{"formula": "intermetallic Ti2HfNbRu4", "sg": "No. 123", "xc": "HSEsol+SOC", "density of states within about 0.2 eV of the Fermi energy [states/eV per atom]": 0.280}
{"formula": "indium gallium telluride In2GaTe3", "sg": "No. 164", "xc": "SCAN", "density of states within about 0.2 eV of the Fermi energy [states/eV per atom]": 0.374}
{"formula": "intermetallic TaZrWMo", "sg": "No. 216", "xc": "HSE06", "density of states within about 0.2 eV of the Fermi energy [states/eV per atom]": 0.962, "average v_F [10⁵ m/s]": 6.415}
{"formula": "SbGaPAs", "sg": "R3m", "xc": "WC", "density of states within about 0.2 eV of the Fermi energy [states/eV per atom]": 0.104}
{"formula": "Cu3Au-type Ni3Sn", "case": "uniaxial strain ∥ [001]: +1.6%, transverse dimensions constant", "xc": "r2SCAN", "density of states within about 0.2 eV of the Fermi energy [states/eV per atom]": 0.677, "average v_F [10⁵ m/s]": 1.482, "total energy per atom referenced to zero strain [meV per atom]": 2.635, "uniaxial stress σ (positive in tension) [GPa]": 4.171}
{"formula": "BNZr3", "sg": "No. 148", "xc": "HSE06", "density of states within about 0.2 eV of the Fermi energy [states/eV per atom]": 0.497}
{"formula": "rhombohedral CNi3", "xc": "r2SCAN", "density of states within about 0.2 eV of the Fermi energy [states/eV per atom]": 0.619}
{"formula": "BaFe2C2", "sg": "I4/mmm", "xc": "MN12-SX", "density of states within about 0.2 eV of the Fermi energy [states/eV per atom]": 0.301}
{"formula": "intermetallic HfZr2", "sg": "No. 191", "xc": "AM05", "density of states within about 0.2 eV of the Fermi energy [states/eV per atom]": 0.774, "average v_F [10⁵ m/s]": 3.764}
{"formula": "Al3Si3Y2", "sg": "No. 47", "xc": "LDA (VWN)", "density of states within about 0.2 eV of the Fermi energy [states/eV per atom]": 0.418}
{"formula": "intermetallic TiAgCuSn", "sg": "No. 216", "case": "using the TiRhCuSn cell parameters", "xc": "LDA", "remark": "doubtful", "density of states within about 0.2 eV of the Fermi energy [states/eV per atom]": 0.919, "average v_F [10⁵ m/s]": 2.441, "maximum atom-resolved spin moment [μB]": 0.000}
{"formula": "HfAg2", "sg": "P6/mmm", "xc": "optB86b-vdW", "density of states within about 0.2 eV of the Fermi energy [states/eV per atom]": 0.619, "average v_F [10⁵ m/s]": 5.237}
{"formula": "RuAg4", "sg": "R-3m", "case": "on the lattice of RuPt4", "xc": "PBEsol+SOC", "density of states within about 0.2 eV of the Fermi energy [states/eV per atom]": 0.676, "highest atom-resolved orbital moment m_L in absolute value [μB]": 0.002}
{"formula": "intermetallic NbVMo2", "sg": "No. 225", "xc": "mBEEF", "density of states within about 0.2 eV of the Fermi energy [states/eV per atom]": 0.629, "average v_F [10⁵ m/s]": 7.115}
{"formula": "intermetallic TaTi3Mo4", "sg": "No. 25", "case": "using the TaW3Mo4 cell parameters", "xc": "r2SCAN", "density of states within about 0.2 eV of the Fermi energy [states/eV per atom]": 1.123}
{"formula": "intermetallic Mo4Pt3Ag", "sg": "No. 35", "xc": "r²SCAN+rVV10", "density of states within about 0.2 eV of the Fermi energy [states/eV per atom]": 0.646}